Calculated properties

β-Si3N4(0001) termination carrying 6.0 NH2 + 6.0 NH per nm², surface N atom (bonded to 2 H and Si, and to Hf of the adsorbate; 0.1 Å above the adsorbate-free surface's top heavy atom) beside the adsorbed product of the step N-Hf(NH2)2(NEtMe)* + NH3 → N-Hf(NH2)3* + HNEtMe (earlier: Hf(NEtMe)4 binds at N-H and loses NEtMe as HNEtMe, then NH3 replaces the grafted group's NEtMe with NH2, releasing HNEtMe (twice)), coverage 0.67 per nm²
functional: r2SCAN ΔSCF on r2SCAN+rVV10 geometries
remark: its lab check passed, but had no case like this; the product may have lower forms
core-level N 1s binding energy (from the vacuum level of the adsorbate-free surface, calibrated to one measured line): 402.73 eV
core-level N 1s binding-energy shift (relative to the substrate's own line): 2.31 eV
initial-state part of the N 1s shift (relative to the substrate's own line): 1.50 eV
final-state (screening) part of the N 1s shift (relative to the substrate's own line): 0.81 eV

dried amorphous SiO2, with strained, exposed Si and 1.4 free OH per nm², N atom (in C2H6N; bonded to 2 C, and to Si of the surface) of reacted Mo(NMe2)4 (split into C6H18MoN3 (on O) and C2H6N (on Si)), coverage 0.69 per nm²
functional: HSE06 ΔSCF on r2SCAN+rVV10 geometries
remark: its lab check passed, but had no case like this; one small patch, and a learned potential made the glass; the surface is metastable, as it has a lower form; other products may be lower
core-level N 1s binding energy (from the vacuum level of the adsorbate-free surface, calibrated to one measured line): 404.15 eV